Simulation summary

rev-vdW-DF2 predicts that SrGe2Br6 (C2/m) has a formation energy of -1.32 eV/atom. optB88-vdW predicts that the neutral Bi_i defect in LaSnBi2 intermetallic (P4/mmm) (32-atom cell) has a density of states within about 0.4 eV of the Fermi level of 0.541 states/eV per atom. HISS predicts that Al3InPAs3(11-20) surface (R3m) (4.1 Å film) (remark: doubtful: it includes the strain energy of another functional's geometry) has a surface energy of 0.68 J/m2. mBEEF gives the In_Ir defect in Sc2IrAg intermetallic (P4/mmm) (1 in 8) (remark: doubtful: it includes the strain energy of another functional's geometry) a substitution energy of 0.74 eV. PBEsol gives the Fe_Mn defect in Mn (Fm-3m) (1 in 27) a density of states within about 0.4 eV of the Fermi level of 1.452 states/eV per atom. rMS-RPBEl gives the P_Se defect in ordered Mg0.5Cd0.5Se (P-4m2) (1 in 16) a calculated widest gap near the Fermi level of 1.615 eV and a calculated gap between filled and empty levels of 0.000 eV. HSE06 gives a thin (010)-oriented layer of RuIrCo3 intermetallic (about 7 Å thick (on the ordered crystal's own axes), with Mn for the outermost Co) a density of states within about 0.2 eV of the Fermi level of 0.459 states/eV per atom, a spin polarisation near the Fermi level of -0.74 % and a largest spin moment on one atom of 4.201 μB. PET-MAD-S 1.6 (machine-learned potential) predicts that the (010) facet of strontium silver aluminum silicide SrAgAl2Si (Imm2) (4.4 Å film) has a surface energy of 0.95 J/m2. r2SCAN predicts that the Sb_Bi defect in magnesium scandium bismuth oxide Mg2ScBiO6 (R3) (1 in 4) has a calculated widest gap near the Fermi level of 2.705 eV and a calculated gap between filled and empty levels of 2.705 eV. HSE06 gives the Pb_Al defect in Ba2Mg3Al intermetallic (R-3m) (1 in 4) a density of states within about 0.4 eV of the Fermi level of 0.640 states/eV per atom. r²SCAN+D3(BJ) predicts that the neutral S_i defect in Cd8S4SeTe3 (P1) (32-atom cell) has a calculated widest gap near the Fermi level of 0.814 eV and a calculated gap between filled and empty levels of 0.814 eV. SCAN+rVV10 gives the Bi_Sn defect in LaPt3Sn intermetallic (P2) (1 in 6) a density of states within about 0.4 eV of the Fermi level of 0.392 states/eV per atom.